First-principles data

Task: estimate the r²SCAN+rVV10 result for Ag₂CeSrBr₈ in P-1.
Answer: formation energy -1.44 eV/atom